## Zr4AlC2Sb (space group P-6m2), V_Sb[0], 32-atom cell
LAK results
density of states N(E) averaged over approximately E_F ± 0.4 eV: 0.423 states/eV per atom

## MgZn4Se5(1 0 0) surface (space group I-4), 13.5 Å film
DFT (LDA) results
remark: doubtful: it includes the strain energy of another functional's geometry
surface energy per unit area: 0.89 J/m2

## ZrNbV4 (space group F-43m), Ti_Zr, 1 in 4
DFT-r2SCAN results
density of states N(E) averaged over approximately E_F ± 0.4 eV: 1.562 states/eV per atom

## TaNbMoRh (space group F-43m)
DFT (LDA) results
density of states N(E) averaged over approximately E_F ± 0.4 eV: 0.922 states/eV per atom